| compound | symmetry | system | theory | remark | result |
|---|---|---|---|---|---|
| Ga3PAs2 | Cc | biaxial ε∥ = +1.5%, (010) plane | GFN1-xTB (tight binding) | - | average volume per atom 23.9 Å³/atom |
| W3Mo2N5 | Amm2 | +0.8% biaxial strain in the (100) plane | DFT (PBEsol) | doubtful | E(ε) − E(0) 2.452 meV atom⁻¹ |